The (100) face of monoclinic InGaO3 [#12] (12.9 Å thick film) was studied in DFT (PBE), where its EA equals 5.06 eV.
An isolated sheet of HfSSe [#156] (1 layer thick) was studied in DFT-LDA, where its calculated band gap equals 0.83 eV.
The (110) surface of SrZn2N2 [P2/m] (7.6 Å film) was studied in DFT (PBEsol) (remark: doubtful), where its work function Φ equals 3.50 eV.
Within r2SCAN meta-GGA, the (110) face of CsCl-type YCu (12.3 Å thick film) is found to have a work function Φ of 3.28 eV.
Within DFT (PBEsol), BaMoP2O8 [C2/m] is found to have a formation enthalpy of -2.47 eV atom⁻¹.
Within DFT-LDA, the neutral Sc vacancy (site 1 of 3) in YSc2N3 [#12] (24-atom cell, chemical potentials of the pure elements) (remark: doubtful: it includes the strain energy of another functional's geometry) is found to have an E_form of 10.68 eV.
Within PBE+SOC, a slab model of the (001) surface of HfNi (approximately 10 Å thick, with Ti on the outermost Hf sites) is found to have a calculated band gap of 0.00 eV.
Within PBE+SOC, K4I3Cl [#221] (remark: doubtful: the cell and its end members may not have kept one structure) is found to have an enthalpy of mixing ΔH_mix from the Fm-3m end members KI and KCl of 33.55 meV/atom.
Within DFT (PBE), a slab model of the (100) surface of RhCo (film thickness ca. 8 Å, {0001} surface in the underlying hexagonal setting, Al substitution at the outermost Co positions) is found to have a net magnetic moment μ of 0.56 μ_B/atom.
The neutral N vacancy (site 3 of 4) in alpha-trigermanium tetranitride (periodic cell with 28 atoms) was studied in DFT (PBE) (remark: doubtful: the moment doesn't fit the electron count, so bands are partly filled on this k-mesh), where its calculated largest energy gap near the Fermi level equals 1.339 eV and its calculated energy gap between occupied and unoccupied states equals 0.000 eV.
Within rev-vdW-DF2, WC-type niobium(III) nitride is found to have a near-Fermi-level density of states (DOS, window half-width ≈ 0.2 eV) of 0.123 states/eV per atom.
Within DFT (PBEsol), YScTaNbO8 [#3] (remark: doubtful) is found to have an average electron effective mass of 2.14 m0.